Simulation summary

hexagonal Lu$_2$CN$_2$O$_2$ (P6$_3$/mmc, no. 194) (keeping the In$_2$CN$_2$O$_2$ lattice) was studied in DD-r2SCANH, where its calculated band gap equals 6.20 eV. Within GW (G₀W₀@r2SCAN), monoclinic Mo$_4$ZrHfO$_{16}$ (C2, no. 5) (+1% biaxial (001) strain at constant perpendicular cell length) is found to have a calculated band gap of 4.54 eV. kyanite (Al2SiO5) (P-1) (-3.6% biaxial strain in the (100) plane, other dimensions held) was studied in HSE06, where its calculated band gap equals 8.42 eV. In the lab, unstrained Al2SiO5 (kyanite, P-1) shows a band gap of 9.4 eV (300 K, normal-incidence specular reflectance). BeHg2SeTe2 (Imm2) was studied in PBEsol (remark: doubtful: the gap is so narrow that the bands may be crossed or inverted), where its calculated band gap equals 0.02 eV. monoclinic Al$_9$Cu$_2$ (P2$_1$/c, no. 14) was studied in rSCAN, where its calculated band gap equals 0.00 eV. Within HSE06+D3, triclinic AlS$_2$ (P$\bar{1}$, no. 2) (keeping the GaS$_2$ lattice) is found to have a calculated band gap of 2.50 eV. rhombohedral Sb$_2$Se$_2$Te (R3m, no. 160) was studied in B1WC, where its calculated band gap equals 0.86 eV. orthorhombic Bi$_2$InAlSc$_8$N$_4$ (Imm2, no. 44) (+3% biaxial (001) strain at constant perpendicular cell length) was studied in HSE06, where its calculated band gap equals 0.00 eV. Within B3PW91, orthorhombic Zn$_3$CdSe$_3$Te (Imm2, no. 44) is found to have a calculated band gap of 1.76 eV. Within r2SCAN, monoclinic SnS (P2$_1$/m, no. 11) (biaxial ε$_∥$ = +3%, (010) plane) is found to have a calculated band gap of 0.65 eV. As measured, unstrained SnS (orthorhombic, Pnma) has a band gap of 1.08 eV. Within HSE06, hexagonal ZnS (P6$_3$mc, no. 186) is found to have a calculated band gap of 3.31 eV. Experimentally, ZnS (sphalerite, F-43m) has a band gap of 3.6 eV (at Γ). Within LDA, monoclinic Mo$_3$TiSe$_5$Te$_3$ (Cm, no. 8) (biaxial ε$_∥$ = +0.75%, (100) plane) is found to have a calculated band gap of 0.00 eV.